Computed values

tetragonal V2Al (space group I4/mcm, No. 140); AM05; density of states within about 0.2 eV of the Fermi level: 1.137 states/eV per atom; largest spin moment on one atom: 0.000 μB
trigonal Au3PdIn2 (space group P3m1, No. 156); optB88-vdW; density of states within about 0.2 eV of the Fermi level: 0.302 states/eV per atom
Ag7In3 (space group C2/m); vdW-DF2 (remark: doubtful); density of states within about 0.2 eV of the Fermi level: 0.278 states/eV per atom
rhombohedral Lu2C (space group R-3m, No. 166); hybrid DFT (HSE06); density of states within about 0.2 eV of the Fermi level: 0.295 states/eV per atom; mean Fermi velocity: 2.127 10⁵ m/s; shear modulus (Hill average): 50.39 GPa; Young's modulus (Hill average): 124.6 GPa; elastic constant C11: 199.6 GPa; elastic constant C12: 45.24 GPa
tetragonal SrIr2P2 (space group I4/mmm, No. 139), ε_[110] = -3%, uniaxial; rSCAN; density of states within about 0.2 eV of the Fermi level: 0.384 states/eV per atom
rhombohedral Ni2AuSn4 (space group R-3m, No. 166), (11-20) biaxial strain, ε = +1.2%; DFT (PBEsol); density of states within about 0.2 eV of the Fermi level: 0.384 states/eV per atom; energy relative to the unstrained cell: 2.859 meV/atom; mean in-plane stress, positive in tension: 1.908 GPa
ThBi (space group R-3m); SOGGA11; density of states within about 0.2 eV of the Fermi level: 0.974 states/eV per atom; mean Fermi velocity: 6.211 10⁵ m/s; energy relative to the CsCl type structure: 272.4 meV/atom
tetragonal Pt2HfGe2 (space group I4/mmm, No. 139); hybrid DFT (HSE06); density of states within about 0.2 eV of the Fermi level: 0.321 states/eV per atom